Compound; Space group; Case; Theory; Remark; Result
λ-manganese dioxide(001); -; film thickness 4.0 Å; DFT-PBEsol; not the ground state; magnetic moment 1.00 μB/atom
ytterbium arsenide (YbAs); Fm-3m, cubic; -; hybrid DFT (HSE06); -; density of states within about 0.4 eV of the Fermi level 1.008 states/eV per atom
NbSi4C5; P3m1, trigonal; -; DFT (r2SCAN); -; "lattice constant a 3.125 Å; lattice constant c 13.14 Å"
Ti3NbC2N2; R3m, rhombohedral; silicon substitutional on carbon (Si_C) (next to 6 Ti), on 1 of 8 sublattice sites; r2SCAN+D3(BJ)-ATM+SOC; -; density of states within about 0.4 eV of the Fermi level 0.366 states/eV per atom
InVSe2(11-20); P-6m2, hexagonal; film thickness 6.6 Å; DFT (r2SCAN); -; "mean distance to the nearest neighbour 2.522 Å; distance between the film's outermost nuclei 5.393 Å; shortest distance between two atoms 2.327 Å"
Ba3SrSn2Te6; P1, triclinic; -; DFT-PBEsol; -; "energy of mixing from Ba2SnTe3 and Sr2SnTe3 in the C2/c structure 4.101 meV/atom; hole mass (harmonic mean over directions) 0.719 m_e"
W4MoO12; I4/mmm, tetragonal; neutral oxygen self-interstitial (O_i), calculated in a cell of 34 atoms; hybrid DFT (HSE06); -; "density of states within about 0.4 eV of the Fermi level 0.196 states/eV per atom; spin polarisation near the Fermi level -21.43 %; largest spin moment on one atom 1.220 μB"
AuSbS2(001); P-1, triclinic; film thickness 11.9 Å; DFT (r2SCAN); -; surface energy 0.20 J/m2
NbTi3O8; Cm; neutral O vacancy (site 3 of 8), 36-atom cell; hybrid DFT (HSE06); -; density of states within about 0.4 eV of the Fermi level 0.260 states/eV per atom
RaCuB2O5; C2, monoclinic; gold substitutional on copper (Au_Cu), on 1 of 6 sublattice sites; PBE0; -; "computed gap between filled and empty levels 3.084 eV; net spin moment of the cell 6 μB; largest spin moment on one atom 0.759 μB"
ZnIr2Te4; I41/amd; Ga substituting for Zn, 1 in 4; DFT (r2SCAN); -; substitution energy 0.71 eV
Y4SiSbTe2; P2/m; P substituting for Te (site 2 of 2), 12.5% P; hybrid DFT (HSE06); -; density of states within about 0.4 eV of the Fermi level 0.206 states/eV per atom
Ti3In(111); Pm-3m, cubic; film thickness 11.9 Å; DFT-PBEsol; -; work function 4.39 eV
MoNi5; Cmmm; (100) surface, 5.3 Å film; DFT-PBEsol; -; density of states within about 0.2 eV of the Fermi level 1.351 states/eV per atom
Pd3Ni3Ag2Sn4; P2/m, monoclinic; neutral tin vacancy (V_Sn) (site 2 of 2), relative to the pure elements, supercell of 24 atoms; hybrid DFT (HSE06); doubtful: it includes the strain energy of another functional's geometry; formation energy 2.28 eV
Ti2Co; I4/mmm; (001) surface, 9.5 Å film; BLYP; doubtful: it includes the strain energy of another functional's geometry; surface energy 1.85 J/m2
Al4PAs2Sb; I-42m, tetragonal; -; hybrid DFT (HSE06); -; "computed smallest direct gap 1.820 eV; hole mass (harmonic mean over directions) 0.327 m_e"
ZnGePAs; Cc; (010) surface, 11.8 Å film; OFR2; -; ionization potential 5.14 eV
Cd4ZnS4Te; Cm; neutral Cd vacancy (site 2 of 4), 30-atom cell; DFT (r2SCAN); -; "mean outward shift of the defect site's first shell of neighbours -0.339 Å; largest shift of a host atom 0.392 Å"
Ca2Mn2P2N; C2/m, monoclinic; -; DFT-PBEsol; without LO-TO splitting; highest zone-center phonon 830 cm-1
LuSb5TeO12; P1, triclinic; -; r2SCAN+rVV10; doubtful: it includes the strain energy of another functional's geometry; energy of mixing from Sb6TeO12 and Lu6TeO12 in the R-3 structure 24.66 meV/atom
GaAlAs2; P3m1, trigonal; tin substitutional on aluminum (Sn_Al) (site 3 of 3), on 1 of 9 sublattice sites; DFT-PBEsol; doubtful; computed widest gap near the Fermi level 0.655 eV
YAgW2O8; C2/m; neutral Ag-on-W antisite (4-fold site), 24-atom cell, from the pure elements; DFT-PBEsol; -; formation energy 11.74 eV
Ti2NbRu6Al3; P-3m1, trigonal; -; DFT-PBEsol; -; bulk modulus 235 GPa